formula & space group & theory & inverse range of the screening [Å⁻¹] \\
\hline
GaSb-I & - & a fit to the RPA's screening (on r2SCAN's bands) & 1.15 \\
trigonal LiMgAlF$_6$ & P312 & a fit to the RPA's screening (on r2SCAN's bands) & 1.54 \\
cubic ordered ZnTe$_{0.25}$Se$_{0.75}$ & P$\bar{4}$3m & a fit to the RPA's screening (on r2SCAN's bands) & 1.21 \\
monoclinic Mg$_3$TeSe$_2$ & Cc & a fit to the RPA's screening (on r2SCAN's bands) & 1.12 \\
tetragonal AgZn$_2$GaSe$_4$ & I$\bar{4}$ & a fit to the RPA's screening (on r2SCAN's bands) & 1.21 \\
BeAl2GeN4 & I-4 & a fit to the RPA's screening (on r2SCAN's bands) & 1.43 \\
hexagonal YGaO$_3$ & P6$_3$cm & a fit to the RPA's screening (on r2SCAN's bands) & 1.43 \\
CaMgAl4C4 & P-3m1 & a fit to the RPA's screening (on r2SCAN's bands) & 1.33 \\
molybdomenite (PbSeO$_3$) & - & a fit to the RPA's screening (on r2SCAN's bands) & 1.32 \\
rhombohedral ZnGa$_4$ON$_4$ & R3m & a fit to the RPA's screening (on r2SCAN's bands) & 1.41 \\
monoclinic ordered Ge$_{0.75}$Si$_{0.25}$S$_2$ & C2 & a fit to the RPA's screening (on r2SCAN's bands) & 1.22 \\
orthorhombic Cs$_2$SnTe$_4$ & Pnma & a fit to the RPA's screening (on r2SCAN's bands) & 1.08 \\
rhombohedral ordered Ge$_{0.5}$Si$_{0.5}$As & R3m & a fit to the RPA's screening (on r2SCAN's bands) & 1.20 \\
rhombohedral LiPbZrVO$_6$ & R3 & a fit to the RPA's screening (on r2SCAN's bands) & 1.37 \\
CdSiP2 & I-42d & a fit to the RPA's screening (on r2SCAN's bands) & 1.24 \\
monoclinic NaBi$_3$S$_5$ & C2/c & a fit to the RPA's screening (on r2SCAN's bands) & 1.17 \\
tetragonal ordered Ga$_{0.5}$Al$_{0.5}$Sb & P$\bar{4}$m2 & a fit to the RPA's screening (on r2SCAN's bands) & 1.13 \\
calcite-type MgCO$_3$ & - & a fit to the RPA's screening (on r2SCAN's bands) & 1.51 \\
monoclinic Be$_5$Al$_6$O$_{14}$ & P2$_1$ & a fit to the RPA's screening (on r2SCAN's bands) & 1.50 \\
Rb2Te2 & Pbam & a fit to the RPA's screening (on r2SCAN's bands) & 1.13 \\
tetragonal TaBO$_4$ & I4$_1$/amd & a fit to the RPA's screening (on r2SCAN's bands) & 1.51 \\
trigonal ZnGa$_4$Se$_5$ & P$\bar{3}$m1 & a fit to the RPA's screening (on r2SCAN's bands) & 1.21 \\
Cd2SnTe3 & R3m & a fit to the RPA's screening (on r2SCAN's bands) & 1.12 \\
cubic ordered CdTe$_{0.75}$Se$_{0.25}$ & P$\bar{4}$3m & a fit to the RPA's screening (on r2SCAN's bands) & 1.14 \\
BaO3 & Aea2 & a fit to the RPA's screening (on r2SCAN's bands) & 1.37 \\
orthorhombic HfSnO$_4$ & Pmmm & a fit to the RPA's screening (on r2SCAN's bands) & 1.44 \\
HP-Bi$_2$O$_3$ & - & a fit to the RPA's screening (on r2SCAN's bands) & 1.32 \\
orthorhombic YIn$_{11}$N$_{12}$ & Cmc2$_1$ & a fit to the RPA's screening (on r2SCAN's bands) & 1.29 \\
K6Ni3Sb2P4 & Cmcm & a fit to the RPA's screening (on r2SCAN's bands) & 1.12 \\
orthorhombic HfOBr$_2$ & Immm & a fit to the RPA's screening (on r2SCAN's bands) & 1.23 \\
trigonal Y$_2$CF$_2$ & P$\bar{3}$m1 & a fit to the RPA's screening (on r2SCAN's bands) & 1.36 \\
monoclinic CsNa$_2$Be$_6$(BO$_3$)$_5$ & C2 & a fit to the RPA's screening (on r2SCAN's bands) & 1.39 \\